Calculated properties

La<sub>3</sub>NOS<sub>2</sub> (space group C2/m) | HISS+SOC | calculated band gap 3.3 eV